First-principles data

rhombohedral Ba2SrW2O9 (barium strontium tungsten oxide) (space group R-3m) by r²SCAN+D3(BJ) (remark: doubtful: it includes the strain energy of another functional's geometry) => Ba3W2O9–Sr3W2O9 mixing energy (R-3m endmembers as reference) -6.902 meV atom⁻¹